Computed values

1. aluminum indium oxide AlInO3 [R-3, No. 148]: SevenNet-0 (machine-learned potential) second-order elastic constant C44 66.88 GPa, Poisson's ratio from the Hill-averaged bulk and shear moduli 0.311, vL (polycrystal) 6.908 km s⁻¹, transverse wave speed cT in a polycrystalline solid 3.616 km s⁻¹, Debye temperature from elastic constants 543.5 K
2. Ti2MoVSi4 [Pmmm]: PET-OMAD-S (machine-learned potential) formation energy -0.46 eV atom⁻¹
3. Pb4Zn2SeTe5 [Pm, No. 6]: PET-MAD-S 1.6 (machine-learned potential) formation energy -0.47 eV atom⁻¹
4. GaB3N2P2 [P3m1, No. 156]: PBEsol formation energy -0.35 eV atom⁻¹
5. GeHf5N8 [Pm]: rev-vdW-DF2 (remark: doubtful) hole effective mass (harmonic mean over directions) 1.876 m_0
6. TiSi2O6 [C222, No. 21], on the lattice of HfSi2O6: PBE mean distance to the closest neighbouring atom 1.679 angstrom, mean distance d_avg of the 4 nearest atoms from the Ti site 1.855 angstrom
7. wolframite-type ScTaO4: PET-MAD-S 1.6 (machine-learned potential) mean atomic volume 11.6 A^3/atom
8. ordered InSe0.5S0.5 [P63mc, No. 186]: PET-OMat-S+D3(BJ) (machine-learned potential) frequency of the lowest Γ-point optical mode (negative values denote imaginary frequencies) 18.57 1/cm